Simulation summary

the first intermediate in the aqueous oxidation of the Ge-Si bond of Ge(SiH3)2(OH)-SiH3 (a cluster model of SiGe) by H2O2 with F⁻ (3 further explicit waters, etchant at 1 mol/L, its parts already together, multistep oxidation; at this point: with the bond whole) was studied in ωB97M-V/SMD//B3LYP-D4, where its Ge-Si Wiberg bond order (bond to the leaving group) equals 0.59, its intrinsic atomic orbital charge on the central Ge equals 0.12 e and its intrinsic atomic orbital charge on the leaving Si equals 0.82 e.

the intermediate in aqueous ClO⁻ oxidation of the Ge-Si bond in the GeH$_{2}$(OH)-SiH$_{3}$ SiGe cluster model (3 further explicit waters, etchant at 1 mol/L, multistep oxidation; at this point: adduct) was studied in ωB97M-V/SMD//B3LYP-D4, where its Ge-Si Wiberg bond order (bond to the leaving group) equals 0.95, its intrinsic atomic orbital charge on the central Ge equals 0.64 e and its intrinsic atomic orbital charge on the leaving Si equals 0.39 e.

Within ωB97M-V/SMD//B3LYP-D4, the transition state in the aqueous cleavage of the Ge-Si bond of GeH(SiH3)(OH)-SiH3 (a cluster model of SiGe) by HF with H3O⁺ (3 further explicit waters, etchant at 1 mol/L, its parts already together, direct path with no adduct; at this point: Ge-F forms, Ge-Si breaks and 3 H transfers) is found to have a Ge-Si Wiberg bond order (bond to the leaving group) of 0.15, an intrinsic atomic orbital charge on the central Ge of 1.00 e, an intrinsic atomic orbital charge on the leaving Si of -0.12 e and a Ge-F Wiberg bond order (forming bond) of 0.57.